MACE-MPA-0 (machine-learned potential) predicts that Ta3Ti3In2 (I4mm) (remark: without LO-TO splitting) has a highest Γ-point phonon frequency of 214 cm-1.
HSE06 predicts that Ni10SeS7 (P1) has a density of states within about 0.4 eV of the Fermi energy of 0.346 states/eV per atom.
PBEsol gives Ge1 La2 O7 Ti1 (Cmc21) (sheared by +1.5% between the [001] and [100] axes) (remark: doubtful) a conduction-band effective mass of 2.66 m_e.
GFN1-xTB (tight binding) predicts that Sn7Si5 (Pm) (remark: without LO-TO splitting) has a highest Γ-point phonon frequency of 447 cm-1.
PBEsol+D3(BJ) gives C2 Cl1 N1 O1 (P-1) (at 1.5 GPa) (remark: doubtful) a hole eff. mass (directional harmonic avg.) of 3.332 m_e.
PBEsol gives Al1 B2 Bi1 O6 (C2) a V/N of 14.1 Å^3/atom.
r²SCAN predicts that Cr5Ga2C3 (R-3m) has an enthalpy of formation of 0.04 eV atom⁻¹.
PBEsol gives Sn1 Ti3 (Pm-3m) (under biaxial strain of -1.6% in the (001) plane) (remark: doubtful: the average over energy may be far from the value at the Fermi level itself, and can even change the other way) a density of states within about 0.2 eV of the Fermi energy of 1.397 states/eV per atom.
HSE06 predicts that C1 Ge3 Sn4 (P3m1) (sheared by +3.6% between the [0001] and [1-100] axes) has a density of states within about 0.2 eV of the Fermi energy of 0.096 states/eV per atom, an E(ε) − E(0) of 3.297 meV atom⁻¹ and a tangential stress of 1.159 GPa.
LDA predicts that Hg1 Mg1 Se1 Te1 (R3m) (remark: without LO-TO splitting) has a highest Γ-point phonon frequency of 294 cm-1.
r²SCAN predicts that Al1 Na1 Se4 Zn2 (P1) has a conduction-band effective mass of 0.17 m_e.
N12 gives Hg1 S3 Te1 Zn3 (R3m) (+1.6% (0001) biaxial strain, out-of-plane dimension fixed) an E(ε) − E(0) of 3.887 meV atom⁻¹ and a ⟨σ∥⟩ (tension positive) of 1.987 GPa.
MS1 gives Er1 In5 Rh1 (P4/mmm) a R(589 nm) of 61.02 %, a n at 589 nm of 3.087, an extinction coefficient at 589 nm of 3.870, a n at 193 nm of 1.174 and an extinction coefficient at 193 nm of 2.115.
EAM (force field) gives Ni7 Pd3 (C2/m) a V/N of 12.3 Å^3/atom.
GLLB-SC predicts that spinel ZnGa2O4 (Fd-3m) (+0.8% uniaxial strain along [001]) (remark: doubtful) has a hole eff. mass (directional harmonic avg.) of 1.693 m_e.
PBEsol gives Cr5 In1 V6 (Immm) (cell parameters taken from V6Cr5Al) (remark: doubtful: the average over energy may be far from the value at the Fermi level itself, and can even change the other way) a density of states within about 0.4 eV of the Fermi energy of 0.852 states/eV per atom.
r²SCAN predicts that Cr4 Ta1 W4 (I4/mmm) (under biaxial strain of -1% in the (001) plane) has a strain along the (001) plane normal of 0.792 %.
PET-OMAD-S (machine-learned potential) predicts that Ga5 In2 P1 Sb6 (R3m) has a C44 of 21.01 GPa, a Hill-averaged Poisson ratio of 0.291, an empirical Vickers hardness estimate of 3.471 GPa, a polycrystalline longitudinal elastic wave velocity vl of 3.770 km/s, a speed of sound (shear waves, polycrystal) of 2.045 km/s and a Debye temperature (elastic) of 221.3 K.
vdW-DF3-opt2 gives Ga4 Nb1 Rh6 Ti1 (Cmmm) (remark: doubtful: it includes the strain energy of another functional's geometry) an enthalpy of formation of -0.66 eV atom⁻¹.
v2-sregTM predicts that TaCr8 (I4/mmm) (+3.38% shear strain between [100] and [001]) has a density of states within about 0.2 eV of the Fermi energy of 0.596 states/eV per atom.
v2-sregTM gives NiPd2In3 (P3m1) a density of states within about 0.2 eV of the Fermi energy of 0.490 states/eV per atom.
PBEsol predicts that MnFe5CoNi (Immm) (-1.5% biaxial strain in the (001) plane) has a V/N of 10.9 Å^3/atom.
rev-vdW-DF2 gives Br6 C2 Se1 (P21/m) (at 3 GPa) a V/N of 25.0 Å^3/atom.
HSE12s predicts that Al2 Pd1 Pt3 Y2 (P3m1) (-1.5% axial strain in the [0001] direction) has a computed energy band gap of 0.00 eV.